1. CsCl-type OsTi(110): RPBE (remark: on (110), with the saddle 0.02 eV below the gas) RPBE energy barrier for dissociative chemisorption of O2(g) 0.00 eV